First-principles data

the reaction Ru(Me-amd)2(CO)2* → Ru(Me-amd)2(CO)* + CO* on Ru(0001) precovered with 5.0 H per nm², 1.59 nm² cell, Me-amd: N,N'-dimethylacetamidinate; rev-vdW-DF2 (remark: this method missed its lab check on clean surfaces' barriers; the search may have missed a lower arrangement of the layer); activation barrier from the adsorbed reactant 0.62 eV; energy of the transition state relative to the gas-phase reactant -3.00 eV; energy of the transition state less that on the clean surface, both relative to the gas 0.21 eV
the reaction cyclo[C(CH2CH3)CH2CH2CH2CHCH]* → cyclo[C(CH2CH3)CH2CH2CHCHCH]* + H* on Mo(321); rev-vdW-DF2 (remark: this method missed its lab check); activation barrier from the adsorbed reactant 0.60 eV
the reaction (EtCp)* → cyclo[C(CHCH3)CHCHCHCH]* + H* on Ir(111); rev-vdW-DF2 (remark: this method missed its lab check); activation barrier from the adsorbed reactant 0.42 eV
surface reaction W(C₂H₅)Cl₄_ads → WCl₄_ads + C₂H₅_ads over W(110); optB88-vdW//rev-vdW-DF2 (remark: the same calculation in rev-vdW-DF2 missed its lab check; only an estimate, as no saddle converged); activation barrier from the adsorbed reactant 0.45 eV
elementary step CH₃CHCH* + * → CH₃CCH* + H* on NiSi₂(111) with Si termination; optB88-vdW//rev-vdW-DF2 (remark: the same calculation in rev-vdW-DF2 missed its lab check); activation barrier from the adsorbed reactant 1.42 eV
elementary step cyclo[CCCH₂CHCHCCHCH]* → cyclo[CCCHCHCCHCHCH]* + H* on the Rh(111) surface; r2SCAN+rVV10//rev-vdW-DF2 (remark: the same calculation in rev-vdW-DF2 missed its lab check; the slab's lower magnetic state isn't used); activation barrier from the adsorbed reactant 0.64 eV
the reaction SiH3CH3* → CH3* + SiH3* on Si-terminated tetragonal MoSi2(112); optB88-vdW//rev-vdW-DF2 (remark: the same calculation in rev-vdW-DF2 missed its lab check; the surface itself rearranges); activation barrier from the adsorbed reactant 1.35 eV; energy of the transition state relative to the gas-phase reactant 0.97 eV
reaction Ti(N(CH3)2)2(NH2)(Cp)* → Ti(N(CH3)2)(NH2)(Cp)* + N(CH3)2* on N/Ti-terminated TiN(100); RPBE//rev-vdW-DF2 (remark: the barrier may be too low, as DFT didn't follow the whole path); activation barrier from the adsorbed reactant 0.38 eV
elementary step CHCHCHC* → CCHCHC* + H* over the silicon-terminated (021) facet of C49-phase TiSi₂ (axis convention a < c < b); RPBE//rev-vdW-DF2; activation barrier from the adsorbed reactant 0.76 eV